First-principles data

| crystal | symmetry | theory | formation energy referenced to the P-43m phases of Be3HgS4 and Be3CdS4 [meV/atom] |
|---|---|---|---|
| cubic HgCdBe6S8 | F-43m | SCAN0 | -0.038 |